Computed values

When CaSi2 (calcium disilicide) in Fm-3m is calculated with PBE (remark: doubtful: it includes the strain energy of another functional's geometry), the relative energy E_rel (reference: R-3m structure) is 875.1 meV per atom. When InGaO3 in R3c (shear strain of +3.6% between the [1-100] and [11-20] directions) is calculated with PBEsol, the mean nearest-neighbour distance is 1.974 Å, the minimum first-shell coordination distance d_min of Ga is 1.928 Å and the longest Ga bond length in the first coordination shell is 2.139 Å. When CrAsO4 (chromic arsenate) in I-4 (in the AlAsO4 lattice) is calculated with PBE, the magnetic moment is 0.50 Bohr magnetons per atom. When Sb3AsSe3 in R3m (under uniaxial strain of +2.4% in the [1-100] direction) is calculated with PBE+D3, the calculated smallest valence-to-conduction band gap at the same k-point is 1.115 eV. When CaZrCd4Sb4 in P2/m is calculated with PET-OMAD-S (machine-learned potential) (remark: doubtful: it relaxed to a cell whose proportions differ from the given one's by over 8%), the volume per atom is 26.4 Å^3/atom. When NbPtSe2Te2 in Pm (on the lattice of VPtSe2Te2) is calculated with r2SCAN+D3(BJ), the DOS near EF (about ±0.2 eV) is 0.534 states/eV per atom. We ran SCAN on MnPtSb in P4/nmm (remark: doubtful: it includes the strain energy of another functional's geometry) and found that its energy difference ΔE with respect to the F-43m ordered configuration is 325.9 meV per atom. When CsPbF3 (caesium lead fluoride) in Amm2 is calculated with PBEsol (remark: doubtful: it includes the strain energy of another functional's geometry), the relative energy E_rel (reference: Pm-3m structure) is -5.79 meV per atom. We ran SevenNet-0 (machine-learned potential) on Ag3BO3 (silver(I) orthoborate) in R32 and found that its formation energy is -0.91 eV atom⁻¹. We ran PBEsol on Ge5Si in P3m1 ((0001)-plane biaxial strain: -2%) and found that its lattice parameter a is 3.911 Å, its c lattice constant is 9.842 Å, its crystal density is 4.983 g/cm³, its mean nearest-neighbour distance is 2.408 Å, its minimum first-shell coordination distance d_min of Si is 2.396 Å and its longest Si bond length in the first coordination shell is 2.401 Å. When MgZrS3 in P1 is calculated with mBJ, the conduction-band effective mass is 0.78 m_e. We ran LAK on In2AlSb3 in P3m1 (under uniaxial strain of -2% in the [11-20] direction) and found that its strain energy is 3.039 meV per atom and its σ_uniaxial (tensile > 0) is -1.369 GPa. We ran r2SCAN+rVV10 on NbWMo2Se8 in P-6m2 (-1.5% uniaxial strain along [1-100]) and found that its volume per atom is 20.9 Å^3/atom. When PtReS4 in P2/m (under 4 GPa) is calculated with rev-vdW-DF2, the volume per atom is 16.9 Å^3/atom. We ran PBE+U on LiCoHf2F11 in C2/m and found that its lattice parameter a is 8.896 Å, its cell length b is 6.642 Å, its c lattice constant is 7.811 Å and its angle between the a and c axes of the conventional cell is 116.9 deg. We ran PBE on thortveitite-type magnesium diarsenate ((010)-plane biaxial strain: -3%) and found that its longest O bond length in the first coordination shell is 1.725 Å and its strain perpendicular to the (010) plane is 3.210 %. We ran PBE+D3(BJ) on Bi2TeI in R-3m ((0001)-plane biaxial strain: +1.5%) and found that its volume per atom is 37.0 Å^3/atom. We ran r2SCAN on a two-dimensional (2D) nanosheet of CdCoBr4 (isotropic in-plane strain of +1%) and found that its electron affinity χ is 5.28 eV. When HfZr2TiO8 in Cm (under uniaxial strain of -1.2% in the [100] direction) is calculated with SevenNet-0 (machine-learned potential), the strain energy is 0.642 meV per atom and the σ_uniaxial (tensile > 0) is -1.225 GPa. We ran PBEsol on TiCrC2 in R-3m (under uniaxial strain of -1.2% in the [0001] direction) and found that its softest optical mode frequency at q = 0 (negative if unstable) is 186.0 1/cm. We ran rev-vdW-DF2 on W2Ta3 in Fmmm (-3% uniaxial strain along [100]) and found that its DOS near EF (about ±0.2 eV) is 0.832 states/eV per atom. When RhSi (rhodium monosilicide) in P2_1/c (under uniaxial strain of -3.6% in the [001] direction) is calculated with TPSS (remark: doubtful: the average over energy may be far from the value at the Fermi level itself, and can even change the other way), the DOS near EF (about ±0.2 eV) is 0.080 states/eV per atom. When Sr4V2AgO9 in Fmm2 is calculated with PBE+U, the magnetic moment is 0.07 Bohr magnetons per atom. We ran SCAN on ordered In0.2Ga0.8P in R3m (under 1.5 GPa) and found that its volume per atom is 20.9 Å^3/atom.